| crystal | symmetry | functional | remark | result |
|---|---|---|---|---|
| ZrMo2O8 | P-3m1 | GLLB-SC | - | calculated Eg 5.72 eV |
| Mg3FeO4 | Cmmm | r2SCAN | not the ground state | E_form -2.51 eV atom⁻¹ |